{"compound": "BaO9Sr2Zr3", "space_group": "P4/mmm", "method": "MACE-MPA-0 (machine-learned potential)", "lowest optical phonon frequency at Γ (imaginary shown as negative) [cm⁻¹]": -71.20}
{"compound": "2H-silicon", "method": "GFN1-xTB (tight binding)", "lowest optical phonon frequency at Γ (imaginary shown as negative) [cm⁻¹]": 89.94}
{"compound": "InGaAl2O6", "space_group": "Cm", "method": "DFT-PBEsol", "lowest optical phonon frequency at Γ (imaginary shown as negative) [cm⁻¹]": 98.03}
{"compound": "BaO6PbTi2", "space_group": "P4/mmm", "system": "under 5 GPa", "method": "PET-OMAD-S (machine-learned potential)", "lowest optical phonon frequency at Γ (imaginary shown as negative) [cm⁻¹]": -112.5}
{"compound": "skutterudite CeP12Ru4", "method": "DFT (LDA)", "lowest optical phonon frequency at Γ (imaginary shown as negative) [cm⁻¹]": 86.89}
{"compound": "Br2Ca2CuO2", "system": "free-standing 2D crystal, isotropic in-plane strain of +0.8%", "method": "DFT-r2SCAN", "lowest optical phonon frequency at Γ (imaginary shown as negative) [cm⁻¹]": 55.80}
{"compound": "AgAlCd2", "space_group": "F-43m", "method": "DFT-PBE", "lowest optical phonon frequency at Γ (imaginary shown as negative) [cm⁻¹]": 65.19}
{"compound": "Cr3TaCN3", "space_group": "P3m1", "system": "+1.6% uniaxial strain along [0001], other dimensions held", "method": "PET-MAD-S 1.6 (machine-learned potential)", "lowest optical phonon frequency at Γ (imaginary shown as negative) [cm⁻¹]": 133.9}
{"compound": "ZnSiN2", "space_group": "P3m1", "system": "+2.25% biaxial strain in the (0001) plane", "method": "DFT-PBE", "lowest optical phonon frequency at Γ (imaginary shown as negative) [cm⁻¹]": 166.8}
{"compound": "Bi4SeTe2", "space_group": "R-3m", "system": "+1.6% [1-100] uniaxial strain, lateral dimensions fixed", "method": "PET-OMAD-S+D3(BJ) (machine-learned potential)", "lowest optical phonon frequency at Γ (imaginary shown as negative) [cm⁻¹]": 34.00}
{"compound": "MoS9W2", "space_group": "Cmmm", "method": "PET-MAD-S 1.6 (machine-learned potential)", "lowest optical phonon frequency at Γ (imaginary shown as negative) [cm⁻¹]": -118.4}
{"compound": "wurtzite AlSb", "space_group": "P63mc", "method": "PET-MAD-S 1.6 (machine-learned potential)", "lowest optical phonon frequency at Γ (imaginary shown as negative) [cm⁻¹]": 47.54}